r²SCAN+rVV10 predicts that C-doped polar orthorhombic ZrO2 (Pca2₁) with C on 6.25% of cation sites (zero pressure, one Zr30C2O64 SQS) (remark: not checked against measurements) has a Hill bulk modulus of 198 GPa and a Hill shear modulus of 94 GPa.
PBEsol on rescaled r²SCAN geometries gives a freestanding nanowire (growth direction [100], diameter 0.46 nm) of Ag (Fm-3m, #225) (4 atoms per period) (remark: this method missed its lab check on elements' work functions) a work function of 4.37 eV.
r²SCAN predicts that In substituting for Au at the unstable stacking fault for 1/6[11-2] slip on (111) in Au (Fm-3m, #225) (remark: not checked against measurements) has a segregation energy (on the site nearest the fault plane, negative if bound) of -0.053 eV and a change in the fault energy per 1% of sites (estimated for a dilute random solution) of -1.9 mJ/m².
ωB97M-V//ωB97X-D3(BJ) predicts that the gas-phase dissociative ionization e⁻ + PtH2 → PtH + H⁺ + 2 e⁻ (remark: not checked against measurements; unsure, as CCSD(T) disagrees; includes a large, rough spin-orbit shift) has a thermochemical threshold energy at 0 K of 16.32 eV.
RPBE//rev-vdW-DF2 gives the surface reaction Si2H6_ads + Cl_ads → SiH3SiH2_ads + HCl_ads on Si-terminated Mo3Si(110) (remark: not checked against measurements; an adsorbate has partly split) a reaction energy (each species adsorbed separately) of 0.41 eV.
r²SCAN ΔSCF on r²SCAN+rVV10 geometries gives an Al atom (bonded to 3 C, and to O of the surface) of intact adsorbed AlEt3 on 4H-SiC(0001), with one OH on each top Si atom (coverage 1.02 per nm²) (remark: its lab check passed, but had no case like this; an idealized termination; its calibration, in a metal, may not carry over) a core-level Al 2p3/2 binding energy (from the vacuum level of the adsorbate-free surface, calibrated to one measured line) of 76.96 eV.
r²SCAN gives an O atom (neighbours Zn at 1.91 Å (which has 3 O), Zn at 1.99 Å (4 O), Zn at 2.14 Å (5 O), In at 2.24 Å (4 O); 3.3 Å from the defect) at an O vacancy holding one H (charge 0; as H on metal; the missing O was bonded to 1 In and 2 Zn; nearest metals Zn at 1.8 Å, Zn at 2.0 Å, In at 2.1 Å, In at 3.2 Å and Zn at 3.3 Å) in a-In-Zn-O (cation ratio In:Zn = 1:2) (remark: a learned potential made the glass; it may ionize in a larger cell; this form is never the stable one in HSE06) a net s spin on the atom (in its PAW sphere) of 0.010 electrons and a net p spin on the atom (in its PAW sphere) of 0.037 electrons.
GGA-PBEsol gives vanadium at the copper position in khatyrkite (CuAl2) (remark: not checked against measurements) a relaxation volume of 5.1 Å³, a local moment on the solute of 0.0 μB, a change in the total moment from the defect of 0.0 μB, a slope of the formation energy with tensile biaxial strain in the (001) plane of -64 meV/% and a slope of the formation energy with tensile strain under uniaxial stress along [100] of -21 meV/%.
rev-vdW-DF2 gives the surface reaction CH2NH* → CH2N* + H* on the Ni-terminated δ-Ni2Si(100) surface (axes b < a < c) (remark: not checked against measurements) a reaction energy (each species adsorbed separately) of 0.26 eV.
LAK on r²SCAN geometries gives an O vacancy (charge +1; the missing O was bonded to 1 In and 2 Zn; nearest metals Zn at 1.8 Å, In at 1.8 Å, Zn at 1.9 Å, Ga at 3.5 Å and Ga at 3.7 Å) in amorphous InGaZnO_x (In/Ga/Zn molar ratio 1/2/1) (remark: not checked against measurements; a learned potential made the glass; this form is never the stable one in HSE06) a standard deviation of the whole ESR pattern from In, Ga and H hyperfine splittings of 433.3 mT, a standard deviation of the whole ESR pattern from In, Ga and H hyperfine splittings (without the nucleus that adds most) of 15.0 mT and a participation ratio of the spin (as a share of a cell of about 170 atoms) of 0.038.
a collision-limit estimate on CCSD(T)//PBE0-D3(BJ) gives the gas-phase reaction In(OiPr) → In + OiPr (remark: not checked against measurements; spin-orbit coupling is treated only roughly) a log10 of an upper bound on the high-pressure rate constant in s⁻¹ (200 °C) of -22.1, a log10 of an upper bound on the high-pressure rate constant in s⁻¹ (300 °C) of -15.4 and a log10 of an upper bound on the high-pressure rate constant in s⁻¹ (400 °C) of -10.7.
r²SCAN + T-matrix gives interstitial H in diamond-cubic Ge (Fd-3m) (charge +1) (remark: not checked against measurements; rough, as an atom is too loosely held to be harmonic) a resonant phonon-scattering frequency of 1.9 THz.